Formula & Space group & System & Theory & Remark & Result \\
\hline
ScCa2SbO6 & Fm-3m & - & r2SCAN-L & - & volume per atom 12.7 Å^3/atom \\
Cu2SiS3 & Cmc2_1 & - & LDA & doubtful: it includes the strain energy of another functional's geometry & E_form -0.55 eV/atom \\
U2Ni2In & P4/mbm & (100) surface, 7.4 Å film & PBEsol & - & avg. NN distance r_NN 2.580 angstrom; slab thickness d between the centres of the outermost atoms 5.885 angstrom; shortest interatomic distance 2.484 angstrom \\
Ga2TiF8 & C2/m & - & HSE06 & - & theoretical lowest direct bandgap 3.450 eV \\
Fr2Pd3Te4 & Fmmm & - & MS0 & - & electron effective mass 0.64 m_0 \\
NiLa2N2 & I4/mmm & - & PBEsol+DMFT & - & largest long-lived d-shell local moment in the paramagnetic state 0.041 μ_B; maximum short-time (τ = 0) d-shell moment 0.870 μ_B \\
Al2V5 (001) & C2/m & thickness t = 6.6 Å & r2SCAN-L & doubtful: it includes the strain energy of another functional's geometry & surface formation energy 2.52 J/m2 \\
Si2GeN4 & P21/m & (010) surface, 7.4 Å film & HSE06 & - & theoretical energy band gap 2.27 eV \\